Calculations on tetragonal NbPt in P4/mmm, no. 123 with AM05 yield a calculated electronic band gap of 0.00 eV. When NbPt (phase not stated) is measured, the band gap is 0 eV (a metal, no gap).

With DFT (LDA), we obtain for trigonal HgCd3S2Te2 in P3m1, no. 156 a calculated electronic band gap of 0.00 eV.

With hybrid DFT (HSE06), we obtain for greenockite (CdS) (uniaxial [1-100] strain of -2.25%, laterally clamped) a calculated electronic band gap of 2.18 eV. Measurements on unstrained CdS (greenockite, P63mc) find a band gap of 2.4 eV.

Calculations on Pd2B in Pnnm (+2% uniaxial strain along [001], other dimensions held) with DFT-PBEsol yield a calculated electronic band gap of 0.00 eV.

With DFT (r2SCAN), we obtain for hexagonal KCuSe in P6_3/mmc, no. 194 a calculated electronic band gap of 0.60 eV.

With rev-vdW-DF2, we obtain for monoclinic GaIn2B2As5 in Cm, no. 8 a calculated electronic band gap of 0.15 eV.

Calculations on tetragonal NbRhPtPd in I-4m2, no. 119 with hybrid DFT (HSE06) yield a calculated electronic band gap of 0.00 eV.

Calculations on tetragonal TiSi3O8 in P-4, no. 81 (fixed GeSi3O8 cell) with HISS yield a calculated electronic band gap of 7.50 eV.

Calculations on hexagonal SrPdSi in P6_3/mmc, no. 194 with optB86b-vdW yield a calculated electronic band gap of 0.00 eV.

Calculations on hexagonal La2O3 (-1% [1-100] uniaxial strain) with DD-RSH-CAM yield a calculated electronic band gap of 6.33 eV. Measurements on unstrained La2O3 (P-3m1) find a band gap of 6.0 eV.

With GW (G0W0@HSE06), we obtain for monoclinic AlSiTe3 in C2/m, no. 12 (+1.5% (001) biaxial strain) a calculated electronic band gap of 1.87 eV.

With DFT (LDA), we obtain for rhombohedral Pb3Sn2S4Se in R3m, no. 160 (-1.6% (0001) biaxial strain) a calculated electronic band gap of 0.00 eV.

Calculations on SnSiO4 in I-4 (+3% biaxial strain in the (001) plane) with DFT-PBEsol yield a calculated electronic band gap of 3.26 eV.

With hybrid DFT (HSE06), we obtain for tetragonal Pb3SnSeTe3 in P4/mmm, no. 123 a calculated electronic band gap of 0.16 eV.

With DFT (LDA), we obtain for ZnAl2O4 in Imma a calculated electronic band gap of 3.22 eV.

Calculations on CuAu-ordered CuAlSe2 in P-4m2, no. 115 (+0.8% [110] uniaxial strain) with GW (G0W0@HSE06) yield a calculated electronic band gap of 2.33 eV. Measurements on unstrained CuAlSe2 (chalcopyrite, I-42d) find a band gap of 2.67 eV.